{"formula": "monoclinic ZrO2", "sg": "P21/c", "case": "Si on Zr's site, charge -1, spin 1/2, about C1 symmetry, nucleus: Zr with 7 O at 2.04 to 2.28 Å, 3.46 Å from the atom with the most spin", "xc": "DD-PBE0 on HSE06 geometries", "remark": "the isotropic part is numerically unsure by about 3 MHz; the isotropic part lacks core polarization", "⁹¹Zr isotropic hyperfine coupling constant [MHz]": -7.91}
{"formula": "ordered Hf0.5Zr0.5O2", "sg": "Pc, no. 7", "case": "Al substitutional on Hf, polar orthorhombic phase, Hf and Zr in alternate (001) planes, charge +1, spin 1, about C1 symmetry, nucleus: Zr with 7 O at 2.04 to 2.29 Å, 3.8 Å from the atom with the most spin", "xc": "DD-PBE0 on HSE06 geometries", "remark": "a lower, rearranged state exists; the isotropic part is numerically unsure by about 3 MHz; the isotropic part lacks core polarization", "⁹¹Zr isotropic hyperfine coupling constant [MHz]": 3.62}